Simulation summary

Task: estimate the r2SCANh result for SrAcCuH₆ (space group P3m1).
Answer: net moment 0.00 μB/atom

Task: estimate the r2SCAN result for Gd2HgO4 (space group C2/m).
Answer: net moment 0.00 μB/atom

Q: What does r2SCAN give for IrO(OH) (space group R3m)?
A: The net moment is 0.00 μB/atom.

Q: What does PBE give for TiV (space group P4/nmm)?
A: The net moment is 0.00 μB/atom.

Q: What does PBE give for Cs₂AgInCl₆ double perovskite (space group Fm3̄m)?
A: The net moment is 0.00 μB/atom.

Q: What does r2SCAN give for alpha-MnTe?
A: The net moment is 0.00 μB/atom.

Task: estimate the r2SCANh result for CsNaMoO4 (space group Cc).
Answer: net moment 0.00 μB/atom

Q: What does r2SCAN+rVV10 give for Li₂Mn₃Zn₂As₄ (space group I4̄2m)?
A: The net moment is 0.00 μB/atom.

Task: estimate the r2SCAN+U result for SrNiO₃ (space group Pnma).
Answer: net moment 0.00 μB/atom

Task: estimate the r2SCAN result for CdSO₃ (space group Pnma).
Answer: net moment 0.00 μB/atom

Task: estimate the r2SCAN+D4 result for (PBrCl₂)(PCl₃)₂(PBr₅) (space group P1).
Answer: net moment 0.00 μB/atom

Q: What does r2SCAN+U give for LiMgTiOsO₆ (space group R3)?
A: The net moment is 0.00 μB/atom.

Task: estimate the LAK result for BaCaZnP2 (space group Cmc21).
Answer: net moment 0.00 μB/atom

Q: What does r2SCAN+D3 give for AgHgSBr (space group Pmma)?
A: The net moment is 0.00 μB/atom.

Task: estimate the r2SCAN+rVV10 result for RbSnF₃ (space group R3̄).
Answer: net moment 0.00 μB/atom

Q: What does r2SCAN+U give for TlVCl₃ (space group Pm3̄m)?
A: The net moment is 0.00 μB/atom.

Task: estimate the r2SCAN result for CsNaZrF₆ (space group Cmc2₁).
Answer: net moment 0.00 μB/atom

Task: estimate the r2SCAN result for CsMo₃S₃ (space group P6₃/m).
Answer: net moment 0.00 μB/atom

Task: estimate the r2SCAN result for NaGa2H7 (space group R-3).
Answer: net moment 0.00 μB/atom

Q: What does r2SCAN give for K₃LaSb₂ (space group P2₁/m)?
A: The net moment is 0.00 μB/atom.

Q: What does r2SCAN+U give for Cr3O8 (space group Pnnm)?
A: The net moment is 0.18 μB/atom.

Task: estimate the r2SCAN result for YCu₃Ni₄O₁₂ (space group Im3̄).
Answer: net moment 0.20 μB/atom

Q: What does r2SCAN give for LuFe3B2 (space group P6/mmm)?
A: The net moment is 0.79 μB/atom.

Q: What does r2SCAN+U give for CoMn₂ReO₆ (space group P1̄)?
A: The net moment is 0.20 μB/atom.

Task: estimate the r2SCAN result for MgZrIn₂ (space group I4/mmm).
Answer: net moment 0.00 μB/atom

Q: What does r2SCAN give for double perovskite Ba₂CaTeO₆?
A: The net moment is 0.00 μB/atom.

Task: estimate the HSE06 result for BaCO₃ (space group Fm3̄m).
Answer: net moment 0.00 μB/atom

Task: estimate the r2SCAN+rVV10 result for Sc(SO₄)Cl (space group P4/nmm).
Answer: net moment 0.00 μB/atom

Q: What does r2SCAN+rVV10 give for Cs₃TlF₄ (space group I4/mmm)?
A: The net moment is 0.00 μB/atom.

Task: estimate the r2SCAN result for CaPt(CN)₂ (space group C2/m).
Answer: net moment 0.00 μB/atom

Q: What does r2SCAN+rVV10 give for V₂Mo₂O₁₁ (space group C2/m)?
A: The net moment is 0.00 μB/atom.

Q: What does r2SCAN give for HfZr₂O₆ (space group P2₁/c)?
A: The net moment is 0.00 μB/atom.